| Crystal | Space group | Case | Functional | Remark | Result | experiment |
|---|---|---|---|---|---|---|
| Zr2SiN4 | Imma | - | PET-OMat-S (machine-learned potential) | without LO-TO splitting | ω_max(Γ) 821 cm⁻¹ | - |
| monoclinic Ir7Ni | C2/m | -1.2% biaxial strain parallel to (100) | DFT (PBEsol) | - | longest Ir–neighbour distance in the first coordination sphere 2.698 Å; strain perpendicular to the (100) plane 0.677 % | - |
| rock salt BrRb | Fm-3m | under an applied pressure of 4 GPa | HSE06@PBE | - | calculated band gap 5.87 eV | BrRb (NaCl structure, Fm-3m) at ambient pressure: band gap = 7.2 eV |
| trigonal InN3Y2 | P-3m1 | - | DFT (PBEsol) | - | hole effective mass mh* harmonically averaged over directions 0.456 m₀ | - |
| Hf6CN3 | Pm | +0.75% biaxial strain in the (100) plane | LAK | - | density of states within about 0.2 eV of the Fermi energy 0.314 states/eV per atom | - |
| monoclinic Hf3N6TiZr2 | Cm | under uniaxial strain of -0.5% in the [100] direction | DFT (PBE) | - | lattice constant a 13.89 Å; lattice parameter b 3.194 Å; lattice parameter c 6.386 Å; mass per unit volume 10.22 g/cc; mean nearest-neighbor separation 2.219 Å; minimum first-shell coordination distance d_min of Ti 2.199 Å | - |
| clinocervantite (O2Sb) | - | under uniaxial strain of -1.5% in the [100] direction | PET-OMAD-S+D3(BJ) (machine-learned potential) | without LO-TO splitting | ω_max(Γ) 758 cm⁻¹ | - |
| Al2H8Mg | - | atomically thin sheet, biaxial strain ε∥ = +0.5% | LAK | - | E_vac − E_CBM 2.85 eV | - |
| half-Heusler LiPZn | - | under uniaxial strain of +1% in the [001] direction | DFT (PBE) | - | static k value 16.4 | unstrained LiPZn (zincblende, F-43m): static permittivity = 9.6 |
| InGaAl2P4 | P3m1 | +3% biaxial strain in the (0001) plane | DFT (LDA) | - | cell volume per atom 22.3 Å³/atom | - |
| hexagonal CuKLi2S2 | P-6m2 | - | DFT (PBEsol) | doubtful | density of states within about 0.2 eV of the Fermi energy 0.025 states/eV per atom | - |
| cubic Ag2HgSn | F-43m | - | PBE+D3(BJ) | - | formation energy per atom 0.13 eV atom⁻¹ | - |
| FeLa2BiO6 | R-3 | -1.6% uniaxial strain along [1-100] | DFT (PBEsol) | - | total magnetic moment per atom 0.50 μB/atom | - |
| rhombohedral ordered K0.5Li0.5NbO3 | R32 | under an applied pressure of 3 GPa | SevenNet-0 (machine-learned potential) | - | cell volume per atom 12.3 Å³/atom | - |
| MoTe2 | - | atomically thin sheet, biaxial strain ε∥ = +1.2% | HSE06@PBE | - | ionization potential (IP) 5.01 eV | - |
| orthorhombic Nb2O8VW | Cmm2 | - | DFT (PBEsol) | not the ground state | lattice constant a 6.729 Å; lattice parameter b 6.820 Å; lattice parameter c 5.779 Å; mass per unit volume 6.870 g/cc; mean nearest-neighbor separation 1.965 Å | - |